* the reaction Ru(CH2CHCHCH2)(CO)3* + O* → Ru(CH2CHCHCH)(CO)3* + OH* on Ru(0001) precovered with 10.1 O per nm², 1.59 nm² cell: RPBE//rev-vdW-DF2 (remark: the clean surface's cell may differ in width; it binds differently on the clean surface) change in apparent activation energy relative to the clean surface, both measured from the gas phase 2.05 eV